DFT results

We ran DFT (PBEsol) on the (101) facet of tetragonal Au1 Mo1 V2 (space group P4/nmm) (d_slab = 9.0 Å) and found that its work function is 4.3 eV.